DFT results

Within a learned potential, amorphous Ga11Ge8S81 is found to have a density ρ of 2.388 g/cm^3, a total atomic number density of 36.46 atoms/nm³ and an average coordination of 2.42.
a-Sb-Te-Se-S (27 at.% Te, 15 at.% Se and 10 at.% S, balance Sb) was studied in r²SCAN+rVV10 (remark: a learned potential made the glass), where its density ρ equals 5.520 g/cm^3, its Young's modulus E equals 22.2 GPa, its mean coordination number ⟨r⟩ equals 2.61, its mean bond distance equals 2.771 Å and its formation energy per atom equals -0.0596 eV per atom.
Within r²SCAN+rVV10, amorphous indium silicon oxide (In$_{0.82}$Si$_{0.18}$O$_{1.59}$) (remark: a learned potential made the glass) is found to have a density ρ of 6.080 g/cm^3, a Young's modulus E of 92.9 GPa, a mean coordination of the cations of 5.33, a mean bond distance of 2.089 Å and a formation energy per atom of -2.02 eV per atom.
Within r²SCAN+rVV10, amorphous hafnium tantalum barium oxide (Ta/(Hf+Ta+Ba) = 0.35, Ba/(Hf+Ta+Ba) = 0.25) (remark: a learned potential made the glass) is found to have a density ρ of 7.634 g/cm^3, a Young's modulus E of 85.8 GPa, a mean coordination of the cations of 6.44, a mean bond distance of 2.281 Å and a formation energy per atom of -3.42 eV per atom.
Within r²SCAN+rVV10, a-Te-Sb-S (41 at.% Sb and 12 at.% S, balance Te) (remark: a learned potential made the glass) is found to have a density ρ of 5.562 g/cm^3, a Young's modulus E of 20.2 GPa, a mean coordination number ⟨r⟩ of 2.61, a mean bond distance of 2.824 Å and a formation energy per atom of -0.0397 eV per atom.
amorphous hafnium aluminum tantalum oxide (Al/(Hf+Al+Ta) = 0.3, Ta/(Hf+Al+Ta) = 0.08) was studied in r²SCAN+rVV10 (remark: a learned potential made the glass), where its density ρ equals 7.903 g/cm^3, its Young's modulus E equals 155 GPa, its mean coordination of the cations equals 5.83, its mean bond distance equals 2.028 Å and its formation energy per atom equals -3.53 eV per atom.
Within r²SCAN+rVV10, amorphous As27Se68S5 (remark: a learned potential made the glass) is found to have a density ρ of 4.247 g/cm^3, a Young's modulus E of 13.0 GPa, a mean coordination number ⟨r⟩ of 2.27, a mean bond distance of 2.395 Å and a formation energy per atom of 0.00364 eV per atom.
Within r²SCAN+rVV10, a-Sb-Se-Ge-Ga (30 at.% Se, 10 at.% Ge and 7 at.% Ga, balance Sb) (remark: a learned potential made the glass) is found to have a density ρ of 5.601 g/cm^3, a Young's modulus E of 30.3 GPa, a mean coordination number ⟨r⟩ of 3.05, a mean bond distance of 2.706 Å and a formation energy per atom of -0.0766 eV per atom.
a-Ge-S-Si-Te (26 at.% S, 20 at.% Si and 7 at.% Te, balance Ge) was studied in r²SCAN+rVV10 (remark: a learned potential made the glass), where its density ρ equals 3.919 g/cm^3, its Young's modulus E equals 55.8 GPa, its mean coordination number ⟨r⟩ equals 3.34, its mean bond distance equals 2.400 Å and its formation energy per atom equals -0.0693 eV per atom.
Within r²SCAN+rVV10, amorphous Al66Mg25Y9 oxide (remark: a learned potential made the glass) is found to have a density ρ of 3.340 g/cm^3, a Young's modulus E of 136 GPa, a mean coordination of the cations of 4.79, a mean bond distance of 1.922 Å and a formation energy per atom of -3.22 eV per atom.
amorphous tin indium hafnium oxide (In/(Sn+In+Hf) = 0.26, Hf/(Sn+In+Hf) = 0.11) was studied in r²SCAN+rVV10 (remark: a learned potential made the glass), where its density ρ equals 6.925 g/cm^3, its Young's modulus E equals 119 GPa, its mean coordination of the cations equals 5.86, its mean bond distance equals 2.095 Å and its formation energy per atom equals -1.97 eV per atom.
Within r²SCAN+rVV10, amorphous Hf77Al15Zr8 oxynitride with 22% N (remark: a learned potential made the glass) is found to have a density ρ of 8.709 g/cm^3, a Young's modulus E of 167 GPa, a mean coordination of the cations of 5.91, a mean bond distance of 2.085 Å and a formation energy per atom of -3.19 eV per atom.
amorphous aluminum strontium silicon lanthanum oxide (Sr/(Al+Sr+Si+La) = 0.21, Si/(Al+Sr+Si+La) = 0.15, La/(Al+Sr+Si+La) = 0.09) was studied in a learned potential, where its density ρ equals 3.498 g/cm^3, its total atomic number density equals 70.75 atoms/nm³ and its average cation CN equals 4.959.
amorphous zinc tin aluminum oxide (Sn/(Zn+Sn+Al) = 0.33, Al/(Zn+Sn+Al) = 0.11) was studied in r²SCAN+rVV10 (remark: a learned potential made the glass), where its density ρ equals 5.766 g/cm^3, its Young's modulus E equals 118 GPa, its mean coordination of the cations equals 4.87, its mean bond distance equals 2.003 Å and its formation energy per atom equals -1.84 eV per atom.
a-Ga$_3$GeSe$_6$ was studied in r²SCAN+rVV10 (remark: a learned potential made the glass), where its density ρ equals 4.725 g/cm^3, its Young's modulus E equals 33.1 GPa, its mean coordination number ⟨r⟩ equals 3.09, its mean bond distance equals 2.441 Å and its formation energy per atom equals -0.502 eV per atom.
amorphous indium tin tungsten oxide (Sn/(In+Sn+W) = 0.26, W/(In+Sn+W) = 0.17) was studied in r²SCAN+rVV10 (remark: a learned potential made the glass), where its density ρ equals 6.895 g/cm^3, its Young's modulus E equals 102 GPa, its mean coordination of the cations equals 5.75, its mean bond distance equals 2.088 Å and its formation energy per atom equals -1.88 eV per atom.
Within r²SCAN+rVV10, amorphous tantalum aluminum silicon hafnium oxide (Al/(Ta+Al+Si+Hf) = 0.32, Si/(Ta+Al+Si+Hf) = 0.09, Hf/(Ta+Al+Si+Hf) = 0.05) (remark: a learned potential made the glass) is found to have a density ρ of 6.090 g/cm^3, a Young's modulus E of 99.4 GPa, a mean coordination of the cations of 5.15, a mean bond distance of 1.908 Å and a formation energy per atom of -3.09 eV per atom.
Within r²SCAN+rVV10, amorphous Al41Y38Hf21 oxide (remark: a learned potential made the glass) is found to have a density ρ of 5.511 g/cm^3, a Young's modulus E of 131 GPa, a mean coordination of the cations of 5.69, a mean bond distance of 2.103 Å and a formation energy per atom of -3.59 eV per atom.
Within a learned potential, amorphous aluminum silicon lanthanum oxide (Si/(Al+Si+La) = 0.27, La/(Al+Si+La) = 0.23) is found to have a density ρ of 3.663 g/cm^3, a total atomic number density of 73.41 atoms/nm³ and an average cation CN of 4.861.
amorphous tin zinc aluminum gallium oxide (Zn/(Sn+Zn+Al+Ga) = 0.3, Al/(Sn+Zn+Al+Ga) = 0.14, Ga/(Sn+Zn+Al+Ga) = 0.13) was studied in r²SCAN+rVV10 (remark: a learned potential made the glass), where its density ρ equals 5.830 g/cm^3, its Young's modulus E equals 117 GPa, its mean coordination of the cations equals 5.10, its mean bond distance equals 1.998 Å and its formation energy per atom equals -1.93 eV per atom.
amorphous titanium niobium oxide (Nb/(Ti+Nb) = 0.29) was studied in r²SCAN+rVV10 (remark: a learned potential made the glass), where its density ρ equals 4.148 g/cm^3, its Young's modulus E equals 101 GPa, its mean coordination of the cations equals 5.62, its mean bond distance equals 1.947 Å and its formation energy per atom equals -3.14 eV per atom.
Within r²SCAN+rVV10, amorphous tantalum yttrium zirconium oxide (Y/(Ta+Y+Zr) = 0.27, Zr/(Ta+Y+Zr) = 0.17) (remark: a learned potential made the glass) is found to have a density ρ of 6.968 g/cm^3, a Young's modulus E of 104 GPa, a mean coordination of the cations of 6.19, a mean bond distance of 2.106 Å and a formation energy per atom of -3.36 eV per atom.
amorphous tantalum titanium oxide (Ta$_{0.95}$Ti$_{0.05}$O$_{2.475}$) was studied in r²SCAN+rVV10 (remark: a learned potential made the glass), where its density ρ equals 7.383 g/cm^3, its Young's modulus E equals 89.2 GPa, its mean coordination of the cations equals 5.63, its mean bond distance equals 1.951 Å and its formation energy per atom equals -3.04 eV per atom.
amorphous Ti39Te61 oxide was studied in r²SCAN+rVV10 (remark: a learned potential made the glass), where its density ρ equals 4.859 g/cm^3, its Young's modulus E equals 56.5 GPa, its mean coordination of the cations equals 4.53, its mean bond distance equals 1.935 Å and its formation energy per atom equals -1.94 eV per atom.